DFT results

Compound, Space group, Method, Result
BaTlAs, "P3m1, #156", r²SCAN+D4, calculated smallest direct gap 1.288 eV
Pt2PdSe6, "P-31m, #162", HSE06+D3(BJ), density of states within about 0.4 eV of the Fermi level 0.187 states/eV per atom